Computed values

[DFT-r2SCAN] tetragonal BaMgGaSn₂ in I4̄m2, No. 119: average volume of barium atoms by Bader partitioning = 29.6 Å3, average volume of magnesium atoms by Bader partitioning = 8.2 Å3, average volume of gallium atoms by Bader partitioning = 25.8 Å3, average volume of tin atoms by Bader partitioning = 39.8 Å3
[DFT-r2SCAN] tetragonal Mg₄AuGa₃ in P4/mmm, No. 123: average volume of magnesium atoms by Bader partitioning = 6.3 Å3, average volume of gold atoms by Bader partitioning = 34.0 Å3, average volume of gallium atoms by Bader partitioning = 29.0 Å3